Computed values

* AgBaO₄ in P-1: LAK (remark: doubtful: it includes the strain energy of another functional's geometry) ΔE_f -1.11 eV per atom
* Al₉Ti₂W in Fmmm: r²SCAN ΔE_f -0.38 eV per atom
* Mg2PN3 in Cmc21: LDA ΔE_f -1.22 eV per atom
* ordered Al₀.₇₅In₀.₂₅Te in Pm-3m: HSE06 ΔE_f -0.24 eV per atom